DFT results

Formula & Symmetry & Case & Theory & Remark & Result & measured \\
\hline
SnIrO$_{4}$ & I4$_{1}$md & - & MACE-MPA-0 (machine-learned potential) & without LO-TO splitting & highest zone-center phonon frequency 687 cm-1 & - \\
AlPS$_{4}$ (aluminium thiophosphate) & I$\bar{4}$ & - & DFT-PBEsol & - & calculated band gap 2.09 eV & - \\
rutile hafnium dioxide(110) surface & - & 6.9 Å thick layer & revPBE & doubtful: it includes the strain energy of another functional's geometry & surface energy 0.62 J/m2 & - \\
Zr$_{4}$As$_{5}$P$_{3}$ & Pm & - & PET-OMat-S (machine-learned potential) & - & formation energy -0.88 eV/atom & - \\
BeZnO$_{2}$ & P3m1 & Li incorporated on the Zn sublattice, substitution level 1/9 & DFT-PBE & doubtful & net spin moment of the cell 0.179 μB; largest spin moment on one atom 0.018 μB & - \\
beta-cristobalite SiO2 & I-42d & (110) surface, 7.1 Å film & RPBE+D3 & doubtful: it includes the strain energy of another functional's geometry & surface energy 1.87 J/m2 & SiO2 (amorphous): mean surface energy = 0.259 J/m² (296 K, surface in air, HF solution calorimetry) \\
Ag2CO3 & P21/m & (001) surface, 4.9 Å film & DFT (LDA) & - & ionization energy 6.01 eV & - \\
GeSi4 & C2/m & (100) surface, 16.9 Å film, hydrogen-capped & DFT-PBE & - & calculated band gap 0.90 eV & Si0.8Ge0.2 (alloy, amorphous): optical gap = 1.62 eV (film, hydrogenated (a-Si1-xGex:H), glow discharge) \\
PtNiSi$_{2}$ & Pmn2$_{1}$ & - & MACE-MPA-0 (machine-learned potential) & - & volume 13.8 Å³/atom & - \\
LuS & - & (001) film, about 11 Å thick, with Sc for the outermost Lu & DFT-PBE & - & calculated band gap 0.00 eV & - \\
GeSiO$_{4}$ & C222$_{1}$ & neutral O monovacancy (site 1 of 2), 24-atom supercell, referenced to the pure elements & DFT-PBE & - & formation energy 3.61 eV & - \\
TiW4 & C2/m & (100) surface, 19.4 Å film & DFT-PBE & - & calculated band gap 0.00 eV & - \\